Calculated properties

formula, symmetry, case, functional, result, measured
Mg3Be3Zn2S8, C2/m, -, GGA-PBE, a-axis lattice constant 24.80 Å; length of lattice vector b 3.476 Å; cell parameter along the c axis 6.610 Å; density ρ 2.887 g/cm^3; mean NN distance 2.266 Å; conventional unit-cell parameter β 100.3 deg, -
HfSTe, -, two-dimensional structure, GGA-PBE, a-axis lattice constant 3.753 Å; length of lattice vector b 6.563 Å; mean NN distance 2.664 Å; thickness excluding van der Waals radii 3.814 Å, -
Fe2Co2Pt, R3m, -, r²SCAN, a-axis lattice constant 2.656 Å; cell parameter along the c axis 30.67 Å; density ρ 11.29 g/cm^3; mean NN distance 2.505 Å, -
Ga2AlAsSb2, Imm2, (001)-plane biaxial strain: -1%, r²SCAN, a-axis lattice constant 4.196 Å; length of lattice vector b 4.205 Å; cell parameter along the c axis 18.07 Å; density ρ 5.050 g/cm^3; mean NN distance 2.562 Å; shortest bond length from Ga to its first coordination sphere 2.514 Å, -
GaAlPSb, R3m, -, GGA-PBEsol, a-axis lattice constant 4.098 Å; cell parameter along the c axis 40.33 Å; density ρ 4.237 g/cm^3; mean NN distance 2.459 Å, -
In3Al3As2Sb4, Cm, +1.5% axial strain in the [001] direction, GGA-PBE, a-axis lattice constant 19.16 Å; length of lattice vector b 4.437 Å; cell parameter along the c axis 9.043 Å; density ρ 4.731 g/cm^3; mean NN distance 2.672 Å; shortest bond length from Al to its first coordination sphere 2.599 Å, -
hexagonal close-packed Re, -, -1.6% axial strain in the [1-100] direction, GGA-PBE, a-axis lattice constant 2.744 Å; cell parameter along the c axis 4.494 Å; density ρ 20.88 g/cm^3; mean NN distance 2.744 Å; shortest bond length from Re to its first coordination sphere 2.744 Å; maximum first-shell bond length around rhenium 2.790 Å, "unstrained Re (hexagonal close-packed, P63/mmc): density = 21.04 g/cm³; unstrained Re (hexagonal, P63/mmc): a = 2.76, c = 4.46 Å"
SnSi5C6, P3m1, -, r²SCAN, a-axis lattice constant 3.159 Å; cell parameter along the c axis 15.59 Å; density ρ 4.081 g/cm^3; mean NN distance 1.897 Å, -
CaNi2Cr2O8, P1, -, PBE+U, a-axis lattice constant 4.993 Å; length of lattice vector b 5.032 Å; cell parameter along the c axis 7.490 Å, -
NaNi4F13, I-4, -, PBE+U, a-axis lattice constant 9.200 Å; cell parameter along the c axis 4.823 Å, -
LiCo2F6, P42nm, -, PBE+U, a-axis lattice constant 4.660 Å; cell parameter along the c axis 9.308 Å, -
Ta3Nb4Ru7, P4mm, (001)-plane biaxial strain: +0.75%, GGA-PBE, a-axis lattice constant 3.083 Å; cell parameter along the c axis 23.78 Å; density ρ 11.92 g/cm^3; mean NN distance 2.721 Å; shortest bond length from Ru to its first coordination sphere 2.664 Å; maximum first-shell bond length around ruthenium 3.231 Å, -
ordered NbAs0.25P0.75, C2, -, GGA-PBEsol, a-axis lattice constant 4.737 Å; length of lattice vector b 11.36 Å; cell parameter along the c axis 4.737 Å; density ρ 7.027 g/cm^3; mean NN distance 2.524 Å, -
NaCl-type SnSe, -, -, GGA-PBEsol, a-axis lattice constant 5.951 Å; density ρ 6.229 g/cm^3; mean NN distance 2.976 Å, "a = 5.99 Å (NaCl type, 298 K); SnSe (orthorhombic distorted rock salt, Pnma): density = 6.18 g/cm³ (300 K)"
ordered Sn0.5Ge0.5Se, R-3m, -, GGA-PBEsol, a-axis lattice constant 4.058 Å; cell parameter along the c axis 19.98 Å; density ρ 6.106 g/cm^3; mean NN distance 2.841 Å; shortest bond length from Sn to its first coordination sphere 2.947 Å; maximum first-shell bond length around tin 2.947 Å, -
MgZnO2, Cm, +1.5% biaxial strain in the (001) plane, GGA-PBEsol, a-axis lattice constant 11.89 Å; length of lattice vector b 3.319 Å; cell parameter along the c axis 5.556 Å; density ρ 4.207 g/cm^3; mean NN distance 1.977 Å; shortest bond length from O to its first coordination sphere 1.973 Å, -